Within rev-vdW-DF2, ordered PbS0.5Se0.5 (space group Pmn2_1) is found to have a density of 7.805 g cm⁻³, an average nearest-neighbor distance ⟨dNN⟩ of 2.987 Å, a length of lattice vector a of 4.288 Å, a unit-cell edge length b of 12.15 Å, a length of lattice vector c of 4.290 Å and an average distance from the Pb site to its 3 nearest neighbors of 3.006 Å.
ordered Mg0.25Zn0.75O (space group Amm2) (-1.2% uniaxial strain along [010]) was studied in PBEsol (remark: doubtful), where its total (electronic + ionic) dielectric constant equals 8.8.
Within PBE+U, Ca2 O6 Sn1 Ti1 (space group P4/mmm) is found to have a theoretical energy band gap of 2.20 eV.
Pb2FeTaO6 (space group P4/mmm) was studied in PET-OMat-S (machine-learned potential) (remark: without LO-TO splitting), where its maximum zone-center phonon frequency (no LO-TO splitting) equals 703 cm-1.